Simulation summary

Formula & Symmetry & System & Method & Result \\
\hline
Mg2Pd5Au5 & C2/m & neutral Au vacancy (next to 3 Au, 2 Mg and 7 Pd), 36-atom cell & SCAN+rVV10 & DOS within ~0.4 eV of EF 0.420 states/eV per atom \\
Au4ZnGe & Fddd & - & PBEsol & V/N 17.4 Å³ per atom \\
MgRhNiIn (110) surface & F4̄3m, No. 216 & t_film = 4.4 Å & vdW-DF3-opt1 & E_vac − EF 4.11 eV \\
La₅Ru₂Sn & Fmmm, No. 69 & neutral oxygen at an interstitial site (Oᵢ), 32-atom cell, μi = μi(pure element) & SevenNet-l3i5 (machine-learned potential) & formation energy E_f -4.96 eV \\